First-principles data

With r²SCAN, we obtain for Cr5SiB2 [I4/mcm] a B0 of 165 GPa.
Calculations on MoP2O7 [C2] with r²SCAN+U yield a B0 of 128 GPa.